Relaxed structures from a DFT study of interstitial H in amorphous In-Ga-Zn oxide (In:Ga:Zn = 1:1:4)

They can include metastable forms and reference structures, such as a clean host or a free molecule. Learned potentials proposed many of the starting structures, and made any amorphous part.

A periodic cell (Ga12HIn12O84Zn48, charge +1), relaxed in r2SCAN:
157
Lattice="12.5053 0 0 0 12.5053 0 0 0 12.5053" pbc="T T T"
O 1.225 1.905 0.282
Zn 1.147 9.445 0.445
Zn 11.099 7.254 0.454
Ga 3.688 5.194 0.618
In 7.802 5.515 0.57
O 9.923 5.638 0.573
Zn 3.609 8.413 0.597
O 5.279 11.001 0.581
O 5.516 8.064 0.704
O 10.484 12.178 0.72
Zn 6.722 9.705 0.797
O 1.742 5.268 1.01
O 5.981 2.777 1.13
O 0.507 11.129 1.127
Ga 7.451 1.691 1.197
In 10.805 1.763 1.283
Zn 1.208 3.46 1.458
Zn 1.388 0.343 1.567
O 8.944 2.655 1.678
O 2.207 8.339 1.924
O 3.211 0.649 2.067
O 11.795 3.505 2.148
Zn 1.142 6.681 2.232
In 5.028 12.205 2.185
Zn 10.684 5.066 2.316
O 11.697 6.799 2.279
O 4.279 5.252 2.392
O 7.061 5.863 2.439
Zn 5.529 7.054 2.419
Zn 5.893 4.106 2.527
O 6.972 0.56 2.638
O 7.059 9.482 2.626
In 11.413 11.307 2.615
O 12.264 0.792 2.687
O 1.868 3.191 3.372
O 11.952 9.397 3.416
O 9.537 11.129 3.525
Zn 8.782 3.196 3.613
Ga 11.012 7.84 3.672
O 9.192 7.978 3.695
Zn 2.907 1.553 3.78
Zn 2.856 8.197 3.783
Ga 8.453 9.669 3.82
Zn 8.636 0.254 3.924
Zn 2.998 4.752 3.882
O 9.55 4.958 3.888
In 12.344 2.67 3.985
O 6.894 3.345 3.994
Zn 8.142 6.322 4.012
O 4.797 7.917 3.993
O 9.94 1.715 4.094
O 1.797 6.392 4.128
Zn 5.766 9.617 4.11
O 5.03 11.405 4.08
Zn 6.205 1.507 4.271
O 4.489 2.171 4.676
Zn 0.582 9.642 4.963
O 2.544 9.578 5.121
O 2.411 0.262 5.243
O 11.367 6.826 5.175
O 7.356 9.954 5.291
Zn 3.565 11.234 5.285
Zn 5.81 4.092 5.433
O 12.223 4.343 5.455
O 4.097 5.11 5.499
O 6.836 5.936 5.495
Ga 0.58 6.139 5.536
O 7.473 0.676 5.551
O 12.25 11.245 5.596
Zn 10.309 4.951 5.705
Zn 5.029 6.88 5.657
O 12.304 1.686 5.792
Zn 10.337 1.565 5.977
Ga 0.797 0.15 6.093
O 0.7 8.103 6.302
Zn 4.035 1.857 6.491
In 6.658 11.507 6.514
O 9.969 9.268 6.575
O 9.433 3.236 6.669
Zn 11.326 7.97 6.835
Zn 10.768 11.016 6.811
O 4.79 10.615 6.881
O 2.292 2.849 6.991
O 5.895 2.931 7.001
Zn 0.338 3.217 7.05
Zn 3.019 4.616 7.031
Ga 7.65 6.143 7.14
O 9.507 6.149 7.101
In 2.47 8.753 7.143
O 1.262 5.567 7.236
O 9.941 0.197 7.281
In 7.759 1.98 7.334
O 4.313 7.756 7.27
O 7.179 7.864 7.545
Ga 8.606 8.987 7.717
O 0.827 0.259 7.914
O 3.926 0.822 8.114
O 7.464 10.348 8.185
O 6.726 0.392 8.344
In 5.659 9.115 8.436
Zn 3.769 11.457 8.368
Zn 2.137 1.53 8.469
Zn 10.037 3.715 8.497
O 7.089 5.11 8.528
O 2.21 10.312 8.524
O 11.797 2.782 8.744
Zn 5.609 3.882 8.675
O 3.903 4.831 8.812
O 11.876 7.368 8.803
O 11.311 10.435 8.777
Ga 0.909 6.321 8.88
Zn 10.066 6.626 8.907
Zn 3.989 6.719 9.007
In 10.642 0.876 9.142
O 8.916 2.175 9.18
O 2.212 7.634 9.152
Zn 0.57 11.402 9.214
H 10.58 10.878 9.303
Zn 7.914 11.813 9.35
O 9.307 8.391 9.411
Zn 5.2 0.962 9.602
O 4.926 10.641 9.781
O 9.907 5.051 9.892
O 5.285 7.707 9.978
O 2.135 2.367 10.159
O 5.96 2.665 10.159
Zn 7.915 5.367 10.176
Zn 2.25 9.292 10.228
O 9.566 11.831 10.181
Zn 2.826 4.164 10.265
O 1.093 5.161 10.3
In 11.587 8.841 10.332
O 12.228 0.396 10.463
Zn 7.853 2.208 10.772
In 0.204 2.454 10.795
O 0.491 10.258 10.897
O 4.109 0.391 11.177
Ga 8.591 8.571 11.153
O 7.615 6.992 11.451
Ga 4.377 11.107 11.493
O 8.036 4.026 11.611
Ga 5.559 7.043 11.628
Zn 10.067 4.257 11.678
Zn 1.484 6.331 11.804
O 7.811 10.095 11.768
Zn 2.999 1.722 11.943
O 10.993 2.653 11.873
Zn 5.573 3.421 11.868
O 10.254 8.623 11.932
O 3.02 9.827 11.89
O 3.582 3.673 12.045
O 3.466 6.705 11.999
Zn 12.036 11.751 11.993
O 7.767 0.833 12.117
O 0.306 7.807 12.057
Zn 8.925 11.748 12.061
O 5.69 5.358 12.4

A periodic cell (Ga12HIn12O84Zn48, charge +1), relaxed in HSE06:
157
Lattice="12.5053 0 0 0 12.5053 0 0 0 12.5053" pbc="T T T"
O 1.227 1.897 0.282
Zn 1.157 9.452 0.448
Zn 11.102 7.256 0.456
Ga 3.684 5.196 0.612
In 7.809 5.533 0.561
O 9.922 5.644 0.584
Zn 3.603 8.411 0.578
O 5.287 11.021 0.562
O 5.506 8.068 0.692
O 10.489 12.189 0.714
Zn 6.71 9.709 0.794
O 1.742 5.264 1.008
O 5.992 2.78 1.12
O 0.496 11.129 1.123
Ga 7.447 1.683 1.199
In 10.808 1.766 1.298
Zn 1.202 3.455 1.461
Zn 1.378 0.344 1.572
O 8.947 2.62 1.688
O 2.214 8.338 1.922
O 3.203 0.644 2.073
O 11.795 3.5 2.177
Zn 1.148 6.683 2.232
In 5.006 12.204 2.165
Zn 10.692 5.072 2.324
O 11.7 6.811 2.283
O 4.281 5.25 2.378
O 7.073 5.863 2.423
Zn 5.546 7.06 2.408
Zn 5.902 4.111 2.508
O 6.939 0.557 2.632
O 7.071 9.426 2.612
In 11.398 11.309 2.588
O 12.247 0.788 2.688
O 1.871 3.184 3.377
O 11.938 9.418 3.422
O 9.524 11.121 3.476
Zn 8.78 3.186 3.615
Ga 11.021 7.849 3.674
O 9.205 7.976 3.71
Zn 2.914 1.543 3.792
Zn 2.87 8.197 3.778
Ga 8.457 9.661 3.801
Zn 8.618 0.233 3.924
Zn 3.008 4.758 3.876
O 9.552 4.947 3.892
In 12.367 2.675 3.995
O 6.885 3.349 3.988
Zn 8.149 6.314 4.006
O 4.806 7.907 3.99
O 4.983 11.359 4.017
O 9.909 1.691 4.106
O 1.796 6.388 4.128
Zn 5.78 9.614 4.091
Zn 6.212 1.513 4.271
O 4.492 2.145 4.694
Zn 0.577 9.655 4.968
O 2.537 9.565 5.124
O 2.395 0.246 5.241
O 11.38 6.829 5.168
O 7.363 9.99 5.261
Zn 3.558 11.224 5.262
Zn 5.826 4.094 5.444
O 12.226 4.342 5.469
O 4.103 5.101 5.501
O 6.847 5.934 5.503
Ga 0.584 6.142 5.537
O 7.458 0.662 5.563
O 12.256 11.238 5.644
Zn 10.311 4.945 5.705
Zn 5.032 6.875 5.655
O 12.304 1.683 5.78
Zn 10.335 1.566 5.977
Ga 0.795 0.15 6.104
O 0.697 8.109 6.307
Zn 4.042 1.873 6.51
In 6.672 11.496 6.526
O 9.963 9.266 6.604
O 9.418 3.222 6.683
Zn 11.322 7.967 6.828
Zn 10.766 11.01 6.838
O 4.808 10.624 6.866
O 2.29 2.856 7.007
O 5.914 2.938 7.014
Zn 3.015 4.624 7.037
Zn 0.334 3.198 7.054
O 9.512 6.149 7.104
Ga 7.659 6.151 7.143
In 2.462 8.756 7.138
O 1.272 5.594 7.231
O 9.943 0.197 7.286
In 7.756 1.965 7.338
O 4.303 7.772 7.265
O 7.169 7.872 7.52
Ga 8.602 8.974 7.735
O 0.832 0.27 7.919
O 3.93 0.823 8.123
O 7.454 10.334 8.187
O 6.733 0.385 8.346
In 5.653 9.107 8.428
Zn 3.786 11.452 8.352
Zn 2.148 1.531 8.478
Zn 10.026 3.696 8.511
O 7.094 5.139 8.538
O 2.211 10.32 8.5
Zn 5.622 3.904 8.679
O 11.784 2.765 8.755
O 3.906 4.841 8.813
O 11.88 7.379 8.816
O 11.292 10.429 8.81
Ga 0.92 6.345 8.871
Zn 10.085 6.618 8.908
Zn 3.986 6.732 9.002
In 10.623 0.871 9.139
O 2.216 7.655 9.143
O 8.906 2.16 9.185
Zn 0.558 11.397 9.197
H 10.571 10.884 9.334
O 9.284 8.364 9.413
Zn 7.907 11.793 9.353
Zn 5.203 0.98 9.603
O 4.911 10.616 9.776
O 9.904 5.048 9.893
O 5.301 7.699 9.971
O 2.109 2.379 10.165
O 5.963 2.678 10.161
Zn 7.923 5.374 10.186
Zn 2.26 9.321 10.212
O 9.56 11.833 10.179
Zn 2.81 4.172 10.258
O 1.103 5.195 10.286
In 11.606 8.838 10.341
O 12.2 0.39 10.456
Zn 7.847 2.22 10.78
In 0.19 2.417 10.799
O 0.498 10.255 10.886
O 4.101 0.389 11.167
Ga 8.599 8.571 11.154
O 7.62 7.001 11.463
Ga 4.376 11.111 11.483
O 8.044 4.036 11.625
Ga 5.561 7.047 11.624
Zn 10.07 4.263 11.683
Zn 1.485 6.335 11.806
O 7.83 10.088 11.781
Zn 2.996 1.734 11.93
O 11.027 2.681 11.913
Zn 5.574 3.439 11.871
O 10.267 8.617 11.912
O 3.021 9.837 11.887
O 3.586 3.684 12.036
O 3.469 6.701 11.995
Zn 12.031 11.743 11.986
O 7.762 0.836 12.118
O 0.309 7.813 12.064
Zn 8.924 11.759 12.061
O 5.7 5.371 12.396

A periodic cell (Ga12HIn12O84Zn48, charge +1), relaxed in r2SCAN:
157
Lattice="12.5053 0 0 0 12.5053 0 0 0 12.5053" pbc="T T T"
O 0.478 7.795 0.138
O 1.244 1.791 0.255
Zn 11.11 7.355 0.356
O 9.97 5.68 0.509
Ga 3.669 5.168 0.596
In 7.838 5.379 0.6
Zn 3.483 8.499 0.561
O 5.308 11.051 0.591
O 5.434 8.067 0.765
Zn 6.637 9.657 0.817
O 10.368 12.249 0.922
O 1.76 5.206 1.003
O 5.922 2.772 1.124
Ga 7.419 1.735 1.2
O 0.427 11.136 1.228
Zn 1.207 3.402 1.37
Zn 0.8 9.269 1.366
In 10.722 1.823 1.458
Zn 1.434 0.328 1.613
O 8.857 2.82 1.634
O 3.259 0.6 2.089
O 2.359 8.315 2.129
O 11.825 3.54 2.173
Zn 1.155 6.637 2.197
In 5.067 12.161 2.247
Zn 10.698 5.105 2.276
O 11.694 6.784 2.305
O 4.273 5.26 2.388
O 7.075 5.857 2.432
Zn 5.47 6.986 2.42
Zn 5.866 4.103 2.522
O 6.985 0.583 2.641
O 12.353 0.885 2.745
O 7.072 9.647 2.65
In 11.508 11.453 2.969
O 1.958 3.212 3.32
O 12.094 9.346 3.289
Zn 8.758 3.245 3.602
Ga 11.056 7.819 3.679
O 9.223 7.978 3.684
O 9.59 11.139 3.714
Zn 2.95 1.557 3.764
Ga 8.511 9.669 3.756
Zn 8.562 0.237 3.934
O 9.883 1.685 3.937
Zn 3.062 4.757 3.92
O 9.611 4.952 3.905
In 12.501 2.801 4.004
O 6.879 3.343 3.972
Zn 8.172 6.281 3.993
Zn 2.959 8.076 3.958
O 4.921 7.861 4.085
Zn 5.789 9.583 4.144
O 1.821 6.36 4.159
O 5.114 11.384 4.165
Zn 6.184 1.528 4.265
O 4.487 2.197 4.711
Zn 0.632 9.608 4.972
O 2.399 0.201 5.101
O 11.413 6.834 5.193
O 2.597 9.562 5.182
O 12.2 11.326 5.237
O 7.471 9.917 5.339
Zn 3.592 11.228 5.319
O 7.395 0.661 5.533
Zn 5.885 4.063 5.488
O 12.268 4.345 5.533
O 4.168 5.097 5.544
O 6.946 5.828 5.507
Ga 0.617 6.155 5.58
O 12.311 1.691 5.738
Zn 10.348 1.696 5.833
Zn 10.341 4.974 5.753
Zn 5.176 6.841 5.767
Ga 0.804 0.145 5.96
O 0.715 8.173 6.33
O 10.038 9.278 6.391
Zn 4.127 1.908 6.54
Zn 10.644 11.124 6.5
In 6.592 11.591 6.598
O 9.468 3.266 6.7
Zn 11.297 7.93 6.891
Ga 8.322 9.106 6.866
O 4.807 10.573 6.906
O 9.74 0.299 7.02
O 2.319 2.835 6.991
O 6.012 2.886 7.047
Zn 0.355 3.121 7.098
Zn 3.037 4.62 7.056
O 9.585 6.202 7.149
Ga 7.758 6.087 7.16
In 2.516 8.742 7.21
O 1.332 5.621 7.251
O 4.345 7.715 7.33
O 7.12 7.814 7.287
In 7.885 1.842 7.38
O 0.988 0.138 7.765
O 7.488 10.272 8.045
O 4 0.8 8.1
O 6.801 0.323 8.442
Zn 2.185 1.461 8.433
O 11.264 10.961 8.374
In 5.749 9.006 8.453
Zn 3.934 11.436 8.462
Zn 10.147 3.562 8.57
O 7.051 5.216 8.581
O 11.821 2.506 8.736
Zn 5.649 3.893 8.677
O 11.857 7.416 8.732
O 2.411 10.292 8.65
O 3.903 4.773 8.857
Ga 0.856 6.373 8.873
In 10.533 0.443 9.011
Zn 10.084 6.72 9.042
Zn 0.622 11.201 8.965
Zn 3.99 6.666 9.068
O 9.04 2.014 9.228
O 2.237 7.607 9.157
O 9.127 8.367 9.501
Zn 5.281 1.013 9.579
H 0.061 8.734 9.656
Zn 7.447 11.371 9.689
O 5.366 10.735 9.838
O 9.968 5.005 9.855
O 5.295 7.692 10.025
In 10.564 9.835 9.994
O 2.039 2.305 10.122
O 6.042 2.684 10.163
Zn 2.689 4.134 10.246
Zn 7.978 5.32 10.188
O 0.204 9.542 10.213
O 1.065 5.258 10.324
Zn 2.208 9.172 10.334
O 9.341 11.598 10.282
O 12.174 0.031 10.524
In 0.105 2.137 10.771
Zn 7.921 2.157 10.772
O 4.13 0.384 11.083
Ga 8.526 8.459 11.294
Ga 4.473 11.127 11.469
O 8.109 3.979 11.592
O 7.573 6.905 11.555
Zn 10.164 4.236 11.659
Ga 5.522 7.02 11.698
Zn 5.533 3.402 11.845
Zn 1.446 6.389 11.833
O 3.116 9.899 11.786
O 7.707 10.05 11.773
Zn 2.996 1.689 11.864
O 10.226 8.807 11.948
O 11.025 2.594 11.974
O 3.544 3.647 11.996
O 3.459 6.725 12.022
O 7.733 0.822 12.154
Zn 8.847 11.731 12.219
Zn 11.905 11.875 12.266
O 5.66 5.314 12.434

A periodic cell (Ga12HIn12O84Zn48, charge +1), relaxed in HSE06:
157
Lattice="12.5053 0 0 0 12.5053 0 0 0 12.5053" pbc="T T T"
O 0.472 7.786 0.152
O 1.24 1.784 0.257
Zn 11.101 7.365 0.365
O 9.957 5.688 0.523
Zn 3.474 8.501 0.547
Ga 3.667 5.168 0.587
In 7.833 5.417 0.586
O 5.295 11.055 0.586
O 5.423 8.068 0.756
Zn 6.622 9.663 0.819
O 10.373 12.265 0.913
O 1.763 5.199 1
O 5.943 2.776 1.117
Ga 7.424 1.725 1.205
O 0.422 11.139 1.24
In 10.737 1.823 1.448
Zn 1.2 3.396 1.379
Zn 0.79 9.269 1.378
Zn 1.432 0.331 1.623
O 8.876 2.773 1.647
O 3.257 0.607 2.095
O 2.356 8.32 2.122
O 11.82 3.533 2.192
Zn 1.155 6.639 2.186
In 5.049 12.166 2.23
Zn 10.698 5.106 2.284
O 11.691 6.787 2.313
O 4.276 5.253 2.373
O 7.081 5.857 2.42
Zn 5.469 6.98 2.409
Zn 5.879 4.104 2.509
O 6.961 0.579 2.639
O 7.092 9.604 2.643
O 12.335 0.883 2.747
In 11.503 11.458 2.97
O 1.95 3.205 3.332
O 12.085 9.353 3.295
Zn 8.761 3.233 3.602
Ga 11.061 7.819 3.684
O 9.234 7.976 3.704
O 9.585 11.134 3.674
Zn 2.958 1.556 3.778
Ga 8.519 9.662 3.751
Zn 8.554 0.229 3.934
Zn 3.062 4.762 3.909
O 9.607 4.945 3.91
Zn 2.962 8.082 3.946
O 9.864 1.673 3.973
In 12.502 2.803 4.01
O 6.876 3.345 3.971
Zn 8.172 6.273 3.99
O 4.92 7.855 4.076
Zn 5.805 9.578 4.128
O 5.085 11.351 4.11
O 1.82 6.359 4.154
Zn 6.196 1.529 4.273
O 4.495 2.167 4.732
Zn 0.632 9.62 4.974
O 2.382 0.184 5.087
O 11.425 6.837 5.192
O 2.594 9.554 5.182
O 12.193 11.332 5.241
O 7.481 9.926 5.333
Zn 3.591 11.222 5.292
Zn 5.899 4.061 5.496
O 12.268 4.343 5.536
O 4.171 5.085 5.54
O 6.949 5.832 5.518
O 7.389 0.643 5.55
Ga 0.619 6.153 5.572
O 12.311 1.694 5.73
Zn 10.34 4.968 5.755
Zn 5.17 6.833 5.755
Zn 10.347 1.696 5.854
Ga 0.8 0.15 5.956
O 0.718 8.184 6.33
O 10.035 9.284 6.412
Zn 10.651 11.125 6.518
Zn 4.14 1.922 6.564
In 6.602 11.588 6.619
O 9.455 3.255 6.723
Zn 11.304 7.933 6.883
Ga 8.317 9.11 6.856
O 4.82 10.588 6.889
O 9.742 0.298 7.042
O 2.321 2.837 7.009
O 6.03 2.886 7.059
Zn 0.356 3.107 7.097
Zn 3.037 4.623 7.057
O 9.584 6.199 7.146
O 1.341 5.638 7.237
Ga 7.76 6.094 7.165
In 2.515 8.742 7.2
O 4.346 7.734 7.32
O 7.127 7.819 7.289
In 7.888 1.831 7.392
O 0.988 0.147 7.757
O 7.48 10.26 8.045
O 4.004 0.797 8.114
O 6.809 0.316 8.448
Zn 2.193 1.458 8.44
In 5.751 8.999 8.447
O 11.258 10.965 8.392
Zn 3.943 11.426 8.448
Zn 10.14 3.545 8.591
O 7.056 5.233 8.588
O 2.401 10.296 8.62
O 11.818 2.501 8.744
Zn 5.662 3.905 8.683
O 11.867 7.411 8.722
O 3.908 4.782 8.853
Ga 0.871 6.384 8.858
Zn 0.616 11.205 8.944
In 10.52 0.432 9.025
Zn 10.102 6.712 9.032
Zn 3.992 6.676 9.057
O 2.244 7.619 9.139
O 9.037 1.995 9.241
O 9.148 8.362 9.519
Zn 5.283 1.016 9.588
H 0.053 8.726 9.638
Zn 7.45 11.358 9.689
O 5.355 10.723 9.831
O 9.957 5.007 9.861
O 5.302 7.691 10.017
In 10.565 9.831 9.997
O 2.02 2.311 10.127
O 6.044 2.689 10.167
Zn 2.686 4.136 10.239
Zn 7.979 5.328 10.197
O 0.193 9.529 10.195
O 1.077 5.279 10.307
Zn 2.198 9.193 10.309
O 9.347 11.582 10.286
O 12.157 0.041 10.527
In 0.095 2.129 10.765
Zn 7.916 2.167 10.784
O 4.123 0.38 11.085
Ga 8.533 8.47 11.298
Ga 4.468 11.127 11.462
O 8.106 3.992 11.612
O 7.574 6.924 11.557
Zn 10.156 4.245 11.67
Ga 5.514 7.029 11.694
Zn 1.444 6.385 11.836
O 3.114 9.899 11.768
O 7.708 10.048 11.782
Zn 2.986 1.697 11.855
Zn 5.54 3.416 11.85
O 11.056 2.623 11.988
O 3.552 3.653 11.988
O 3.458 6.723 12.019
O 10.226 8.822 11.953
O 7.729 0.821 12.157
Zn 8.847 11.735 12.22
Zn 11.908 11.878 12.273
O 5.663 5.33 12.426
